film of Fm-3m Co2FeSi(110) on R-3m Ba3V2O8(01-12) / r2SCAN+rVV10 with HSE06 band edges (remark: this method failed a lab check: a barrier's change between two metals on one substrate) / φBn 1.00 eV / φBp 4.34 eV
film of I4_1/amd Mo2N(001) on F-43m NbFeSb(100) / r2SCAN+rVV10 with HSE06 band edges (remark: this method failed a lab check: a barrier's change between two metals on one substrate) / φBn 0.53 eV / φBp 0.72 eV
film of TiSi2 on CdSe(0001) / r2SCAN with HSE06 band edges (remark: this method failed a lab check: a barrier's change between two contacts on one III–V crystal; this method failed a lab check: a barrier's change between two nitrides or other such compounds on Si or Ge) / φBn -0.18 eV / φBp 1.60 eV
Fm-3m LaSe(100) on R-3m BaSiF6(10-10) / r2SCAN+rVV10 with HSE06 band edges (remark: this method failed a lab check: a barrier's change between two metals on one substrate) / φBn 1.96 eV / φBp 8.36 eV